First-principles data

According to PBEsol, CdZrSi2O7 (space group C2, monoclinic) (-1.5% strain applied along the [100] axis) has a hole mass (harmonic mean over directions) of 2.470 m_e, an energy relative to the unstrained cell of 1.610 meV/atom and a uniaxial stress, positive in tension of -2.643 GPa.
At the PBEsol+D3(BJ) level, MgCdSn4O6 (space group Pm) (remark: doubtful: it includes the strain energy of another functional's geometry) shows a formation energy of -1.4 eV per atom.
According to HSE06+D3, GaS (space group R-3m, rhombohedral) (-1.2% strain applied along the [11-20] axis) has a mean electron effective mass of 0.52 electron masses.
According to rVV10, MnCoLi2 (space group P4/mmm) has a net magnetic moment of 1.0 μB per atom.
According to PET-MAD-S 1.6+D3(BJ) (machine-learned potential), C4H6Cl10Sn4 (space group P-1, triclinic) (remark: without LO-TO splitting) has a highest zone-center phonon frequency of 3115 cm⁻¹.
At the r2SCAN level, CoMn2TiO6 (space group R3) shows a shear modulus (Hill average) of 77.15 GPa, a Young's modulus (Hill average) of 203.8 GPa, an elastic constant C11 of 328.7 GPa, an elastic constant C12 of 150.1 GPa, an elastic constant C13 of 122.0 GPa and an elastic constant C33 of 272.1 GPa.
At the LDA level, K2O8IBr (space group I-4m2, tetragonal) shows a hole mass (harmonic mean over directions) of 2.218 m_e.
According to PBEsol, Pb2ZrTiN4 (space group P4mm, tetragonal) (in the unit cell of Ba2ZrTiN4) has a theoretical band gap of 0.4 eV.
At the PET-OMat-S (machine-learned potential) level, Ca2HfS2Se2 (space group I4/mmm) shows a volume of 26 Å³ per atom.
At the r2SCAN level, CsScMnI6 (space group P312, trigonal) shows a largest spin moment on one atom of 4.483 μB.
At the HSE06 level, Ba3Pd2P4 (space group C2/m, monoclinic) (remark: doubtful) shows a density of states within about 0.2 eV of the Fermi level of 0.153 states/eV per atom.
At the HSE06 level, K3Ag2AuAs2 (space group P21/m, monoclinic) shows an energy relative to the C2/m order of 4.172 meV/atom.
According to AM05, Cu2GaAlSe4 (space group Aem2) (on the lattice of Cu2InAlSe4) has a theoretical band gap of 0.0 eV. Measurements on unstrained CuAl0.5Ga0.5Se2 (alloy) find a band gap of 2.21 eV (single crystal, 10 K, from A exciton series, wavelength-modulated reflectivity).
At the PBEsol level, La3AuN3 (space group P4/mmm, tetragonal) shows a bulk modulus of 130 GPa.
At the HSE06 level, K3RbCl8F4 (space group I4/mmm, tetragonal) shows a mean electron effective mass of 0.62 electron masses.
At the PET-MAD-S 1.6 (machine-learned potential) level, In4BiSe3 (space group I4/mmm) shows a bulk modulus of 56 GPa.
According to r2SCAN, AgSeO3 (space group P21/m, monoclinic) has a bulk modulus of 80 GPa.
According to HSE06+D3, fcc Ar (space group Fm-3m) (at 1.5 GPa) has a volume of 32 Å³ per atom.
At the SevenNet-l3i5+D3(BJ) (machine-learned potential) level, Zr2Sn3S2Se8 (space group P3m1, trigonal) shows a formation energy of -0.8 eV per atom.
At the PBEsol level, WPd3Cu2 (space group P4/mmm) (-1% biaxial strain in the (001) plane) shows a density of states within about 0.2 eV of the Fermi level of 0.590 states/eV per atom, an energy relative to the unstrained cell of 1.842 meV/atom and a mean in-plane stress, positive in tension of -2.268 GPa.
At the revTPSS level, ZrO2 (space group Pca21) (remark: doubtful) shows a mean electron effective mass of 1.97 electron masses.
According to PBEsol, Ti2Cr2CN3 (space group Cmm2, orthorhombic) (+1.5% strain applied along the [001] axis) has a net magnetic moment of 0.0 μB per atom.
At the HSE06 level, K3BrI2 (space group Imm2, orthorhombic) shows a theoretical band gap of 4.8 eV.
At the WC level, GaBSi4Sb2 (space group I-4, tetragonal) (remark: doubtful: it includes the strain energy of another functional's geometry) shows a formation energy of 0.2 eV per atom.